ClK, pressurized to 2 GPa / GW (G₀W₀@LDA) / calculated band gap: 8.38 eV [experiment: ClK (Fm-3m) at ambient pressure: band gap 8.7 eV (single crystal, direct)]
ordered Cd0.5Zn0.5F2 (I41/amd, No. 141) / DFT-PBE / E_f: -2.15 eV/atom
CdZn5S6 (P3m1) / Stillinger-Weber (force field) / volume per atom: 20.6 Å^3/atom
CrSe4W (P-6m2, No. 187) / rev-vdW-DF2 / calculated band gap: 0.32 eV
GaSe, ultrathin sheet / MACE-MPA-0 (machine-learned potential) / average in-plane Young's modulus of the sheet: 63.66 N/m
GeSSe (P3m1, No. 156) / PET-OMat-S+D3(BJ) (machine-learned potential) / volume per atom: 21.3 Å^3/atom
ordered Sn0.625Ge0.375O (P4mm, No. 99), P4mm configuration, 50% heteroatomic pairs / rVV10 / volume per atom: 17.3 Å^3/atom
Ag3I4Na (P-43m, No. 215), (001)-plane biaxial strain: +1.5%, cell clamped out of plane / DFT-PBE / calculated band gap: 1.78 eV
ordered Ga0.5Al0.5Sb0.25P0.25As0.5 (Ama2, No. 40) / GFN1-xTB (tight binding) / bulk modulus K: 64 GPa
CsInO2 (P63/mmc, No. 194) / DFT-PBE / calculated minimum direct band gap: 1.820 eV
N3VZr2 (P-3m1, No. 164) / PET-OMat-S (machine-learned potential) / bulk modulus K: 236 GPa
Nb2SSe3, sheet / DFT-PBEsol / work function Φ: 5.72 eV
NaAgNiO2 (Cmc21) / PBE+U / maximum atom-resolved spin moment: 0.000 μB
MoPt2-type Ni2V, uniaxial ε_[100] = +2%, ε⊥ = 0 / PET-OMAD-S (machine-learned potential) (remark: without LO-TO splitting) / maximum zone-center phonon frequency (no LO-TO splitting): 267 1/cm
rock-salt HV (Fm-3m, No. 225) / DFT-r2SCAN / a: 3.927 Å / ρ: 5.698 g cm⁻³ / avg. NN distance rNN: 1.963 Å [experiment: HV (phase not stated): density 5.4 g/cm³]
CdO2Pb (P4mm, No. 99), pressurized to 6 GPa / rev-vdW-DF2 / volume per atom: 15.5 Å^3/atom
P, sheet / DFT (LDA) / E_vac − E_CBM: 4.47 eV
HfNb3O8 (Pmm2) / CHGNet 0.3.0 (machine-learned potential) (remark: without LO-TO splitting) / maximum zone-center phonon frequency (no LO-TO splitting): 597 1/cm
BaBr2 (Fm-3m), on the lattice of BaCl2 / DFT-PBEsol / Poisson's ratio (Voigt–Reuss–Hill average): 0.392 / polycrystalline longitudinal sound velocity: 3.660 km/s / transverse sound velocity vt of the polycrystalline aggregate: 1.543 km/s / Debye characteristic temperature from elastic data: 164.6 K
AuBiNiSn (P3m1, No. 156) / DFT-PBE / density of states N(E) averaged over approximately EF ± 0.2 eV: 0.508 states/eV per atom / mean Fermi speed: 7.065 10⁵ m/s / Drude ħω_p (rms average over x, y and z): 5.949 eV / free-carrier plasma energy in the ab plane: 6.409 eV / ωp ∥ c: 4.901 eV / direction-averaged resistivity scaling figure of merit (ρ0λ): 11.29 10⁻¹⁶ Ω m²
ordered GaP0.8As0.2 (R3m, No. 160), +3% [0001]/[1-100] shear strain / DFT-PBE / total energy per atom referenced to zero strain: 2.568 meV atom⁻¹ / shearing stress: 1.273 GPa
GeN4Si2 (P1, No. 1), +1% [010] uniaxial strain / DFT-r2SCAN (remark: without LO-TO splitting) / maximum zone-center phonon frequency (no LO-TO splitting): 1022 1/cm
CrS4V (P-6m2, No. 187) / PBE+D3(BJ) / a: 3.074 Å / c: 11.69 Å / ρ: 4.013 g cm⁻³ / avg. NN distance rNN: 2.310 Å / smallest first-neighbour distance of vanadium: 2.328 Å / maximum distance from V to its first-shell neighbors: 2.328 Å
C15 Al2Sc, pressurized to 5 GPa / DFT-PBEsol (remark: without LO-TO splitting) / maximum zone-center phonon frequency (no LO-TO splitting): 512 1/cm
tetragonal BaO2 (I4/mmm, No. 139), +1.5% [110] uniaxial strain / DFT-PBEsol / mean lateral strain ε_lat: -0.315 %
BaBiNaO6Zr (P4/nmm, No. 129), -1.5% [110] uniaxial strain / GLLB-SC / calculated band gap: 3.54 eV
ordered Hf0.75Zr0.25O2 (P-42m, No. 111), -2% [001] uniaxial strain / DFT (LDA) / total energy per atom referenced to zero strain: 5.108 meV atom⁻¹ / uniaxial stress (tension positive): -7.478 GPa
RbLiTa2O6 (Amm2), on the lattice of KLiTa2O6 / HSE06@PBE / calculated band gap: 4.22 eV
BaCu3O12Ru4 (Im-3, No. 204) / SevenNet-l3i5 (machine-learned potential) / softest optical mode frequency at q = 0 (negative if unstable): 100.3 1/cm
CdZn2S3 (P3m1), +3% uniaxial strain along [11-20], other dimensions held / CHGNet 0.3.0 (machine-learned potential) / total energy per atom referenced to zero strain: 5.017 meV atom⁻¹ / uniaxial stress (tension positive): 2.258 GPa
NbO4Ru (Cmmm, No. 65), +0.75% [001]/[010] shear strain / DFT-r2SCAN / net magnetic moment μ: 0.21 μB per atom
pseudobrookite Fe2O5Ti, (100)-plane biaxial strain: +3%, cell clamped out of plane / DFT-PBEsol / maximum atom-resolved spin moment: 3.869 μB / total energy per atom referenced to zero strain: 20.18 meV atom⁻¹ / average in-plane normal stress (+ tensile, − compressive): 9.278 GPa